Simulation summary

Ba2Pt2In (Immm) by r2SCAN meta-GGA => ħω_p (intraband, unscreened) 3.65 eV, minimum principal-axis bare plasma energy ħω_p,min 2.03 eV, first (lowest) plasmon energy 10.12 eV, −Re(ε)/Im(ε) at a wavelength of 633 nm 0.11, solar absorptance of an opaque sample 47 %, visible light transmission (VLT) through a 10 nm film 35 %
PuMgSnH (P4/nmm, no. 129) by r2SCAN meta-GGA => mean atomic volume 19.9 A^3/atom
C18H16O3 (P21, no. 4) by r2SCAN+rVV10 => d_NN(H–O) 1.05 Å, d_NN(C–H) 1.08 Å, d_NN(C–O) 1.27 Å, closest C–C contact distance 1.35 Å
cobalt hydroxide (C2/m, no. 12) by r2SCAN+U+rVV10 shifted to the HSE06 gap => RI (long-wavelength limit) 1.74, electronic dielectric constant 3.02, index of refraction at 589 nm 1.76, long-wavelength birefringence 0.026, 589 nm birefringence 0.022, Abbe number V_d 44
K5InBr6 (C2/m, no. 12) by r2SCAN+rVV10 => mean net atomic charge of K from Bader analysis 0.84 e, mean net atomic charge of In from Bader analysis 0.71 e, mean net atomic charge of Br from Bader analysis -0.82 e
Sc14ZrTi (Amm2, no. 38) by r2SCAN meta-GGA => Sc-3d N(E_F) per eV per Sc atom 0.73, Zr-4d N(E_F) per eV per Zr atom 0.85, Ti-3d N(E_F) per eV per Ti atom 1.14
Y2Ga3Si (Pmm2) by r2SCAN meta-GGA => V_zz(Si) -1.51 ×10²¹ V/m², quadrupole asymmetry parameter for silicon 0.54
C16H14Br2CuN2O4 (C2/c, no. 15) by r2SCAN+rVV10 => magnitude of the Cu quadrupole coupling constant 26.2 MHz, position of the highest-frequency peak in the copper NQR spectrum 14.5 MHz, V_zz(Br) 74.0 ×10²¹ V/m², quadrupole asymmetry parameter for bromine 0.07, magnitude of the Br quadrupole coupling constant 552 MHz, position of the highest-frequency peak in the bromine NQR spectrum 276 MHz
ScPdAuIn (F-43m, no. 216) by r2SCAN meta-GGA => mean atomic volume 18.2 A^3/atom
La2Ni2O5 (C2/c, no. 15) by r2SCAN+U => mean La Bader volume 18.0 Å^3, mean Ni Bader volume 10.1 Å^3, mean O Bader volume 11.7 Å^3
ScMgInSn (Pmmm, no. 47) by r2SCAN meta-GGA => CIELAB lightness 83, a* 0.00, b* 6, chroma (C*_ab) 6
Cs6US6 (R-3, no. 148) by r2SCAN+rVV10 => d_NN(U–S) 2.60 Å, d_NN(Cs–S) 3.32 Å
Ti7GaN2 (Fm-3m, no. 225) by r2SCAN meta-GGA => mean atomic volume 14.1 A^3/atom
MgIn2CrF6 (I4/mmm) by r2SCAN + SOC => magnetocrystalline anisotropy coefficient -0.45 MJ/m³, magnetic anisotropy energy (MAE) -0.40 meV per magnetic atom, spin-only magnetisation 0.33 T
Ca2Ni3PdSn4 (P-4m2) by r2SCAN meta-GGA => magnitude of the Pd quadrupole coupling constant 59.4 MHz, position of the highest-frequency peak in the palladium NQR spectrum 17.8 MHz
Ba4ScWReO12 (R3m) by r2SCAN meta-GGA => energy above hull (E_hull) 0.0 meV per atom, atomisation energy per atom 6.20 eV/atom, volumetric mass density 7.17 g cm⁻³, ΔH_f (incl. SOC) -2.940 eV/atom
NaPbF3 (R3c, no. 161) by r2SCAN shifted to the HSE06 gap => direct absorption onset at α = 1 μm⁻¹ 6.02 eV, computed onset–gap separation (E_onset − E_gap) 0.28 eV, direct absorption onset at α = 10 μm⁻¹ 6.09 eV, 589 nm absorption coefficient due to k-conserving transitions 0.00 per μm, maximum theoretical PV efficiency for a 0.5-micrometer-thick absorber (direct absorption only) 0.0 %
NaBaP3O9 (P212121, no. 19) by r2SCAN meta-GGA => energy above hull (E_hull) 0.0 meV per atom, atomisation energy per atom 5.40 eV/atom, volumetric mass density 3.35 g cm⁻³
Na2TlSbF6 (R3, no. 146) by r2SCAN shifted to the HSE06 gap => RI (long-wavelength limit) 1.64, electronic dielectric constant 2.68, index of refraction at 589 nm 1.66, long-wavelength birefringence 0.034, 589 nm birefringence 0.037, Abbe number V_d 32
Mn3Co4Ge6 (Cmm2) by r2SCAN meta-GGA => magnetisation μ_0M 0.70 T, spin polarisation P(E_F) -16 %
InGa4Te7 (Pmn21, no. 31) by r2SCAN+rVV10 => V_zz(In) -6.06 ×10²¹ V/m², quadrupole asymmetry parameter for indium 0.57, magnitude of the In quadrupole coupling constant 113 MHz, position of the highest-frequency peak in the indium NQR spectrum 18.3 MHz
Ag3TeS (P-1, no. 2) by r2SCAN meta-GGA => elastic constant C11 70.0 GPa, elastic constant C12 27.1 GPa, elastic constant C13 32.9 GPa, elastic constant C22 40.6 GPa, elastic constant C23 24.5 GPa, elastic constant C33 38.2 GPa
Ba10MgMn6O24F2 (P1, no. 1) by r2SCAN+U => mean net atomic charge of Ba from Bader analysis 1.64 e, mean net atomic charge of Mg from Bader analysis 1.73 e, mean net atomic charge of Mn from Bader analysis 1.90 e, mean net atomic charge of O from Bader analysis -1.16 e, mean net atomic charge of F from Bader analysis -0.88 e
ScIrGa5 (P4/mmm, no. 123) by r2SCAN meta-GGA => d_NN(Ir–Ga) 2.52 Å, closest Ga–Ga contact distance 2.73 Å, d_NN(Sc–Ga) 2.88 Å